First-principles data

## CsCoAs3O9 in P1
PBE+U results
magnetic moment: 0.21 μB/atom

## VSnS2Se2 in P3m1, (0001) biaxial strain, ε = +0.8%
r²SCAN+rVV10 results
magnetic moment: 0.17 μB/atom

## barium manganese fluoride Ba4Mn3F14 in P-62m
PBE+U results
magnetic moment: 0.24 μB/atom

## Co-Ni-Cu-Al compound CoNiCuAl3 in P4mm, using the PtNiCuAl3 cell parameters
DFT (PBEsol) results
magnetic moment: 0.08 μB/atom

## V-Mn-Sn compound V3Mn3Sn2 in Pm, uniaxial ε_[010] = +2%, ε⊥ = 0
DFT (PBEsol) results
remark: doubtful
magnetic moment: 0.51 μB/atom

## MnGe3Se3Te in P4/mmm
DFT (PBE) results
remark: not the ground state
magnetic moment: 0.62 μB/atom

## spinel CoCr2O4 in Fd-3m
DFT (PBEsol) results
magnetic moment: 1.28 μB/atom
experiment: saturation moment per atom 0.0257 μB (spinel, 4 K)

## cesium calcium vanadium fluoride CsCaVF6 in Imma
PBE+U results
magnetic moment: 0.00 μB/atom

## Co-Ag compound CoAg in R-3m
optB88-vdW results
magnetic moment: 0.85 μB/atom

## manganese tin oxide Mn2Sn2O7 in Fd-3m
PBE+U results
magnetic moment: 0.73 μB/atom

## VPBr, freestanding sheet, biaxially strained in plane by +2%
DFT (PBEsol) results
remark: doubtful
magnetic moment: 0.05 μB/atom

## cesium manganese bromide Cs3MnBr5 in I4/mcm
r2SCAN meta-GGA results
magnetic moment: 0.56 μB/atom